Relaxed structures from a DFT study of SiMe3(NMe2) adsorbed on GaN(10-10), with one OH on each top Ga and one H on each top N

They can include metastable forms and reference structures, such as a clean host or a free molecule. Learned potentials proposed many of the starting structures, and made any amorphous part.

A slab (C5Ga48H39N49O12Si), relaxed in r2SCAN+rVV10 with the first 66 atoms held:
154
Lattice="10.8451 0 0 -4.9375 9.0948 0 0 0 35" pbc="T T F"
H 3.904 1.335 5
H 6.695 2.85 5.001
H -1.358 4.366 5.001
H 1.434 5.881 5.001
H 4.227 7.397 5
H -3.826 8.913 5
O 1.875 0.175 5.474
O 4.667 1.692 5.474
O 7.458 3.207 5.474
O -0.595 4.723 5.474
O 2.197 6.238 5.474
O 4.99 7.754 5.474
H 8.355 1.286 6.27
H 0.302 2.801 6.27
H 3.094 4.317 6.27
H 5.886 5.833 6.27
H -2.167 7.349 6.27
H 0.626 8.865 6.27
Ga 1.416 0.73 7.147
Ga 4.208 2.245 7.147
Ga 7 3.761 7.147
Ga -1.053 5.277 7.147
Ga 1.739 6.793 7.147
Ga 4.531 8.308 7.147
N 8.535 0.926 7.213
N 0.482 2.442 7.213
N 3.275 3.957 7.213
N 6.067 5.473 7.213
N -1.986 6.989 7.213
N 0.806 8.505 7.213
Ga 6.812 0.773 8.089
N 3.098 0.956 8.089
Ga -1.241 2.288 8.089
N 5.89 2.471 8.09
Ga 1.551 3.804 8.089
N -2.163 3.987 8.09
Ga 4.343 5.32 8.089
N 0.629 5.503 8.089
Ga -3.71 6.836 8.089
N 3.421 7.019 8.089
Ga -0.918 8.352 8.089
N -4.632 8.535 8.089
Ga 0.002 0.001 9.917
N 7.124 0.199 9.915
Ga 2.794 1.516 9.917
N -0.929 1.715 9.915
Ga 5.586 3.032 9.918
N 1.863 3.231 9.915
Ga -2.467 4.548 9.918
N 4.656 4.747 9.915
Ga 0.325 6.064 9.917
N -3.397 6.262 9.915
Ga 3.117 7.58 9.917
N -0.605 7.778 9.915
Ga 5.424 0.001 10.837
N 1.702 0.199 10.839
Ga 8.216 1.518 10.838
N 4.494 1.715 10.839
Ga 0.163 3.033 10.837
N 7.285 3.231 10.84
Ga 2.955 4.549 10.837
N -0.767 4.746 10.839
Ga 5.747 6.064 10.838
N 2.025 6.262 10.839
Ga -2.306 7.58 10.837
N 4.817 7.778 10.839
Ga 1.395 0.759 12.671
N 8.524 0.959 12.67
Ga 4.189 2.276 12.67
N 0.463 2.47 12.671
Ga 6.983 3.791 12.673
N 3.263 3.99 12.666
Ga -1.073 5.305 12.671
N 6.054 5.505 12.669
Ga 1.721 6.823 12.67
N -2.003 7.018 12.666
Ga 4.513 8.339 12.671
N 0.79 8.534 12.664
Ga 6.819 0.76 13.582
N 3.098 0.954 13.588
Ga -1.234 2.272 13.605
N 5.889 2.474 13.594
Ga 1.56 3.792 13.579
N -2.163 3.986 13.599
Ga 4.355 5.306 13.59
N 0.628 5.504 13.588
Ga -3.701 6.824 13.589
N 3.423 7.017 13.592
Ga -0.911 8.336 13.583
N -4.633 8.538 13.598
Ga -0.008 0.018 15.426
N 7.121 0.198 15.398
Ga 2.785 1.532 15.411
N 9.912 1.715 15.447
Ga 5.581 3.043 15.421
N 1.872 3.233 15.397
Ga -2.474 4.561 15.424
N 4.665 4.746 15.424
Ga 0.316 6.076 15.413
N -3.394 6.261 15.416
Ga 3.107 7.6 15.413
N -0.609 7.772 15.409
N 1.721 0.17 16.293
N 4.51 1.679 16.288
N 7.303 3.201 16.305
Ga 2.969 4.523 16.34
N -0.747 4.713 16.295
N 2.042 6.233 16.284
N 4.828 7.753 16.295
Ga 0.503 9.058 16.346
Ga 8.214 1.474 16.383
Ga 0.195 3.003 16.366
Ga 5.764 6.045 16.357
Ga -2.291 7.552 16.354
H 1.525 0.533 17.233
H 4.31 2.018 17.235
H 7.094 3.557 17.243
H -0.947 5.068 17.236
H 1.835 6.579 17.227
H 4.625 8.1 17.24
O 8.316 0.687 18.014
O 0.614 2.398 18.028
O 3.165 3.84 18.022
O -2.068 6.871 18.035
O 0.735 8.371 18.018
O 6.043 5.427 18.051
H 1.412 2.856 18.341
H 1.541 8.771 18.385
H 3.869 4.27 18.522
H 6.782 5.908 18.452
H -1.341 7.311 18.494
H 8.512 1.29 18.776
H 5.876 1.873 18.895
H -1.102 3.731 19.238
H 8.005 4.087 19.353
H 5.785 3.507 19.576
C 5.756 2.443 19.821
C -1.977 3.691 19.892
H 4.763 2.215 20.218
H -0.173 1.822 20.262
N 8.635 2.306 20.297
H 2.479 8.642 20.508
H -1.784 4.355 20.749
C 9.825 1.755 20.948
Si 7.08 1.948 21.037
H 9.667 0.705 21.196
C 7.023 0.109 21.358
H 1.053 8.883 21.514
H -0.762 2.294 21.872
H 2.657 8.919 22.243
H 6.856 3.97 22.468
C 6.855 2.891 22.637
H 5.904 2.635 23.111
H 7.649 2.664 23.352

A slab (C5Ga48H39N49O12Si), relaxed in r2SCAN+rVV10 with the first 66 atoms held:
154
Lattice="10.8451 0 0 -4.9375 9.0948 0 0 0 35" pbc="T T F"
H 3.904 1.335 5
H 6.695 2.85 5.001
H -1.358 4.366 5.001
H 1.434 5.881 5.001
H 4.227 7.397 5
H -3.826 8.913 5
O 1.875 0.175 5.474
O 4.667 1.692 5.474
O 7.458 3.207 5.474
O -0.595 4.723 5.474
O 2.197 6.238 5.474
O 4.99 7.754 5.474
H 8.355 1.286 6.27
H 0.302 2.801 6.27
H 3.094 4.317 6.27
H 5.886 5.833 6.27
H -2.167 7.349 6.27
H 0.626 8.865 6.27
Ga 1.416 0.73 7.147
Ga 4.208 2.245 7.147
Ga 7 3.761 7.147
Ga -1.053 5.277 7.147
Ga 1.739 6.793 7.147
Ga 4.531 8.308 7.147
N 8.535 0.926 7.213
N 0.482 2.442 7.213
N 3.275 3.957 7.213
N 6.067 5.473 7.213
N -1.986 6.989 7.213
N 0.806 8.505 7.213
Ga 6.812 0.773 8.089
N 3.098 0.956 8.089
Ga -1.241 2.288 8.089
N 5.89 2.471 8.09
Ga 1.551 3.804 8.089
N -2.163 3.987 8.09
Ga 4.343 5.32 8.089
N 0.629 5.503 8.089
Ga -3.71 6.836 8.089
N 3.421 7.019 8.089
Ga -0.918 8.352 8.089
N -4.632 8.535 8.089
Ga 0.002 0.001 9.917
N 7.124 0.199 9.915
Ga 2.794 1.516 9.917
N -0.929 1.715 9.915
Ga 5.586 3.032 9.918
N 1.863 3.231 9.915
Ga -2.467 4.548 9.918
N 4.656 4.747 9.915
Ga 0.325 6.064 9.917
N -3.397 6.262 9.915
Ga 3.117 7.58 9.917
N -0.605 7.778 9.915
Ga 5.424 0.001 10.837
N 1.702 0.199 10.839
Ga 8.216 1.518 10.838
N 4.494 1.715 10.839
Ga 0.163 3.033 10.837
N 7.285 3.231 10.84
Ga 2.955 4.549 10.837
N -0.767 4.746 10.839
Ga 5.747 6.064 10.838
N 2.025 6.262 10.839
Ga -2.306 7.58 10.837
N 4.817 7.778 10.839
Ga 1.396 0.76 12.671
N 8.524 0.959 12.67
Ga 4.19 2.276 12.67
N 0.463 2.471 12.672
Ga 6.983 3.792 12.673
N 3.262 3.989 12.665
Ga -1.074 5.304 12.672
N 6.054 5.504 12.669
Ga 1.72 6.823 12.669
N -2.003 7.017 12.666
Ga 4.513 8.338 12.671
N 0.789 8.534 12.663
Ga 6.818 0.76 13.579
N 3.099 0.956 13.589
Ga -1.234 2.272 13.606
N 5.89 2.475 13.595
Ga 1.56 3.792 13.581
N -2.163 3.986 13.603
Ga 4.354 5.305 13.588
N 0.628 5.504 13.59
Ga -3.701 6.823 13.59
N 3.422 7.016 13.588
Ga -0.91 8.337 13.583
N -4.632 8.537 13.595
Ga -0.008 0.019 15.422
N 7.118 0.198 15.392
Ga 2.787 1.534 15.412
N 9.911 1.716 15.449
Ga 5.584 3.041 15.423
N 1.873 3.235 15.401
Ga -2.472 4.559 15.43
N 4.667 4.743 15.419
Ga 0.317 6.078 15.414
N -3.393 6.258 15.418
Ga 3.107 7.601 15.41
N -0.609 7.772 15.408
N 1.719 0.174 16.287
N 4.512 1.68 16.291
N 7.307 3.196 16.318
Ga 2.973 4.523 16.343
N -0.745 4.716 16.299
N 2.044 6.234 16.285
N 4.832 7.748 16.283
Ga 0.502 9.058 16.348
Ga 8.216 1.467 16.383
Ga 0.196 3.004 16.368
Ga 5.761 6.043 16.351
Ga -2.292 7.558 16.35
H 1.524 0.531 17.229
H 4.313 2.018 17.238
H -0.938 5.065 17.244
H 1.839 6.579 17.229
H 4.612 8.101 17.222
H 7.094 3.56 17.253
O 8.298 0.572 17.959
O 0.591 2.388 18.032
O 3.194 3.85 18.027
O 6.011 5.413 18.046
O -2.08 6.911 18.041
O 0.728 8.387 18.027
H 1.379 2.846 18.366
H 1.565 8.756 18.358
H 3.913 4.291 18.497
H 6.757 5.871 18.457
H -1.333 7.336 18.486
H 8.557 0.99 18.818
H -1.651 3.629 18.883
H 6.229 2.088 19.117
H -2.424 4.968 19.748
H 5.809 3.635 19.859
C -1.902 4.018 19.874
C 6.202 2.636 20.064
H 10.528 0.215 20.424
H -0.954 4.23 20.373
H -0.186 1.966 20.466
N 8.697 1.224 20.607
H 3.444 8.244 20.55
H 5.496 2.122 20.72
H 6.92 0.109 20.797
Si 7.91 2.78 20.808
C 10.124 1.119 20.893
C 7.979 0.036 21.052
H -0.513 1.059 21.972
H 3.127 8.969 22.136
C 7.776 3.275 22.608
H 7.278 4.243 22.709
H 8.76 3.361 23.073
H 7.197 2.546 23.181

A slab (C5Ga48H39N49O12Si), relaxed in r2SCAN+rVV10 with the first 66 atoms held:
154
Lattice="10.8451 0 0 -4.9375 9.0948 0 0 0 35" pbc="T T F"
H 3.904 1.335 5
H 6.695 2.85 5.001
H -1.358 4.366 5.001
H 1.434 5.881 5.001
H 4.227 7.397 5
H -3.826 8.913 5
O 1.875 0.175 5.474
O 4.667 1.692 5.474
O 7.458 3.207 5.474
O -0.595 4.723 5.474
O 2.197 6.238 5.474
O 4.99 7.754 5.474
H 8.355 1.286 6.27
H 0.302 2.801 6.27
H 3.094 4.317 6.27
H 5.886 5.833 6.27
H -2.167 7.349 6.27
H 0.626 8.865 6.27
Ga 1.416 0.73 7.147
Ga 4.208 2.245 7.147
Ga 7 3.761 7.147
Ga -1.053 5.277 7.147
Ga 1.739 6.793 7.147
Ga 4.531 8.308 7.147
N 8.535 0.926 7.213
N 0.482 2.442 7.213
N 3.275 3.957 7.213
N 6.067 5.473 7.213
N -1.986 6.989 7.213
N 0.806 8.505 7.213
Ga 6.812 0.773 8.089
N 3.098 0.956 8.089
Ga -1.241 2.288 8.089
N 5.89 2.471 8.09
Ga 1.551 3.804 8.089
N -2.163 3.987 8.09
Ga 4.343 5.32 8.089
N 0.629 5.503 8.089
Ga -3.71 6.836 8.089
N 3.421 7.019 8.089
Ga -0.918 8.352 8.089
N -4.632 8.535 8.089
Ga 0.002 0.001 9.917
N 7.124 0.199 9.915
Ga 2.794 1.516 9.917
N -0.929 1.715 9.915
Ga 5.586 3.032 9.918
N 1.863 3.231 9.915
Ga -2.467 4.548 9.918
N 4.656 4.747 9.915
Ga 0.325 6.064 9.917
N -3.397 6.262 9.915
Ga 3.117 7.58 9.917
N -0.605 7.778 9.915
Ga 5.424 0.001 10.837
N 1.702 0.199 10.839
Ga 8.216 1.518 10.838
N 4.494 1.715 10.839
Ga 0.163 3.033 10.837
N 7.285 3.231 10.84
Ga 2.955 4.549 10.837
N -0.767 4.746 10.839
Ga 5.747 6.064 10.838
N 2.025 6.262 10.839
Ga -2.306 7.58 10.837
N 4.817 7.778 10.839
Ga 1.398 0.76 12.672
N 8.52 0.956 12.667
Ga 4.189 2.275 12.673
N 0.469 2.473 12.668
Ga 6.98 3.791 12.672
N 3.259 3.987 12.669
Ga -1.072 5.306 12.67
N 6.052 5.504 12.667
Ga 1.72 6.822 12.67
N -2.002 7.019 12.667
Ga 4.514 8.339 12.67
N 0.79 8.536 12.669
Ga 6.82 0.76 13.588
N 3.097 0.959 13.6
Ga -1.233 2.276 13.584
N 5.889 2.472 13.597
Ga 1.56 3.789 13.593
N -2.165 3.988 13.592
Ga 4.352 5.307 13.586
N 0.629 5.501 13.59
Ga -3.702 6.822 13.587
N 3.422 7.02 13.588
Ga -0.912 8.339 13.587
N -4.63 8.536 13.593
Ga -0.004 0.018 15.419
N 7.126 0.201 15.416
Ga 2.789 1.528 15.43
N -0.924 1.715 15.406
Ga 5.581 3.047 15.424
N 1.867 3.227 15.429
Ga -2.476 4.563 15.418
N 4.66 4.744 15.411
Ga 0.315 6.083 15.411
N -3.398 6.26 15.413
Ga 3.11 7.598 15.411
N -0.61 7.778 15.412
N 1.719 0.166 16.302
N 4.518 1.684 16.306
N 7.307 3.199 16.298
N -0.75 4.721 16.286
N 2.04 6.237 16.274
N 4.834 7.75 16.286
Ga 8.239 1.485 16.355
Ga 0.17 3.006 16.352
Ga 2.97 4.532 16.351
Ga 5.76 6.038 16.352
Ga -2.293 7.544 16.359
Ga 0.504 9.06 16.351
H 7.107 3.539 17.245
H -0.957 5.069 17.229
H 1.835 6.585 17.218
H 4.629 8.1 17.229
H 1.526 0.502 17.251
H 4.323 2.024 17.254
O 8.514 0.795 18.018
O 0.304 2.309 18.032
O 5.965 5.372 18.035
O -2.095 6.818 18.02
O 0.711 8.28 17.986
O 3.217 3.94 18.051
H 9.255 1.253 18.442
H 3.963 4.403 18.459
H 6.704 5.797 18.491
H -1.384 7.25 18.512
H 0.965 2.757 18.573
H 1.352 8.727 18.552
H 3.558 0.362 18.849
H 6.477 1.821 19.099
H 2.894 1.953 19.271
H 5.579 3.271 19.567
C 3.251 1.004 19.678
C 6.012 2.34 19.941
H 2.419 0.514 20.189
H 1.899 7.614 20.478
H 7.37 0.201 20.634
H 6.821 2.617 20.623
Si 4.709 1.325 20.816
C 1.847 8.512 21.115
H -0.398 7.01 21.22
N 0.483 8.933 21.324
H 3.538 3.206 21.936
C -0.345 7.888 21.884
H -1.366 8.242 22.044
H 2.341 8.258 22.064
C 4.051 2.3 22.273
H 3.333 1.716 22.854
H 4.856 2.599 22.948
H 0.04 7.543 22.853
